## ZrS2, free-standing 2D crystal
LDA results
electron affinity (EA): 5.53 eV

## MoTe2, free-standing 2D crystal, two layers, turned 180°, Te over Te
rev-vdW-DF2 results
electron affinity (EA): 4.01 eV